The reaction Si-O + NH3 → Si-NH2 + H-O of one molecule with one Si-O bond in amorphous SiO2 of ordinary density, built by bond switching (at one 1.63 Å bond picked for a low transition state, with the attacked Si bonded to 4 O, and the leaving O to 2 Si at an angle of 133° to the bond) was studied in r2SCAN on r2SCAN+rVV10 geometries (remark: barely checked against measurements; the glass is a bond-switching model; probably about 0.2 eV too low, to judge by coupled cluster on molecules), where its transition-state energy (relative to the free gas and the empty glass) equals 0.78 eV.
Within rev-vdW-DF2//r2SCAN+rVV10, the reaction [C4H10N]* + MoCl5 → Cl* + [C4H10N]MoCl4* at a full inhibitor layer of butylamine (bound by BuNH2 → C4H10N* + ½ H2; 6.1 per nm²), less one molecule per cell, on clean tungsten (110) surface (1.48 nm² cell) (remark: not checked against measurements; the top may be a constrained point on the way into the layer) is found to have a transition-state energy (relative to the separated reactants) of -0.57 eV.